HSE06 on r2SCAN geometries predicts that an O atom (bonded to 3 In and 1 Zn; 3.39 Å from the defect) at an O vacancy (charge 0; the missing O was bonded to 1 In and 3 Zn; nearest metals In at 2.1 Å, Zn at 2.2 Å, Zn at 2.5 Å, Zn at 2.7 Å and Zn at 3.1 Å) in a-InZnO (In:Zn = 1:5) (remark: such values missed their lab check; a learned potential made the glass; it may ionize in a larger cell; the sign means little, as η is near 1) has a ¹⁷O C_Q of -2.63 MHz.
LAK on r2SCAN geometries gives an O atom (bonded to 3 Ga at 1.81 to 2.01 Å) in amorphous 1:2:1 indium-gallium-zinc oxide (defect-free quenched configuration #5) (remark: such values missed their lab check; a learned potential made the glass) a ¹⁷O C_Q of 5.15 MHz.